First-principles data

Crystal	Space group	System	Functional	Remark	Result
Pd4AuSn	C2/m	-	WC	-	density of states within about 0.2 eV of the Fermi energy 0.431 states/eV per atom
YScN2	Cmmm	P substituting for N (site 4 of 4), 1 in 24	DFT-r2SCAN	-	lattice parameter a 4.750 Å; length of lattice vector b 14.17 Å; unit-cell edge length c 4.775 Å; average distance from the dopant site to its 6 nearest neighbors 2.534 Å; relative change in volume per atom 2.366 %
ordered Hg0.75Zn0.25Se	I-42m	neutral point defect V_Hg (site 2 of 2), 32-atom supercell, elemental reference states	rev-vdW-DF2	doubtful: it includes the strain energy of another functional's geometry	formation enthalpy 1.64 eV
BiCa2Sb (11-20) surface	R3m	7.3-Å-thick slab	DFT-r2SCAN	-	valence band maximum below the vacuum level 3.85 eV
TcPtO4	P21/c	-	SevenNet-0 (machine-learned potential)	-	K0 213 GPa
Bi4Sb2Se4Te5	P1	point defect P_Sb (next to 4 Se and 2 Te), 1 out of 4	HSE06+D3(BJ)	-	calculated widest band gap in the vicinity of the Fermi level 0.543 eV; calculated HOMO-LUMO gap 0.543 eV
Ge7S2Se3Te2	Cm	-	DFT-HSE06	-	calculated widest band gap in the vicinity of the Fermi level 0.460 eV; calculated HOMO-LUMO gap 0.460 eV
AgLuTe2 (11-20) surface	P-3m1	10.6-Å-thick slab	DFT-PBEsol	-	valence band maximum below the vacuum level 5.03 eV